With PBEsol, we obtain for SrPtGa3 in I4mm an E_form of -0.68 eV/atom.

With MS1, we obtain for LaMg4Ge3 in P4/mmm a density of electronic states g(E) within roughly 0.2 eV on either side of the Fermi level of 0.314 states/eV per atom.

Calculations on MgZnO2 in P-4m2 (at 1.5 GPa) with r2SCAN yield a mean κ_lat (T = 300 K) of 46.38 W/m·K, a 300 K lattice thermal conductivity (LTC) transverse to the c axis of 50.84 W/m·K, a lattice contribution to the c-axis thermal conductivity at room temperature of 37.45 W/m·K and a mean κ_lat of the monoisotopic crystal at room temperature of 50.92 W/m·K.

Calculations on lithium nitrate in R-3c with HSE06 yield a computed electronic band gap of 5.24 eV.